Calculated properties

At the one-shot HSE06 on r²SCAN+rVV10 orbitals and geometries level, a vacuum-separated Hf0.5Zr0.5O2 (101) slab containing 6 cation planes and constructed from the tetragonal structure (space group P42/nmc) (indexed on a 3.6 × 3.6 × 5.2 Å cell, Hf and Zr in alternate planes, with 2 H2O taken up on each face, doped with 2 N for O and 1 O vacancy per 45 Å² cell, dopants in the second cation layer at the face with the higher vacuum level before doping) (remark: not checked against measurements; includes a lasting rearrangement of the host; sensitive to the arrangement of H; the k-mesh can miss a band edge) shows an IE on the side of the slab with the higher vacuum level before doping of 6.04 eV, an ionisation energy at the face with the lower vacuum level before doping of 6.84 eV, an electron affinity at the face with the higher vacuum level before doping of 1.34 eV, an electron affinity on the side that had the lower vacuum level in the undoped film of 2.14 eV and a computed band-gap energy (counting any surface states) of 4.70 eV.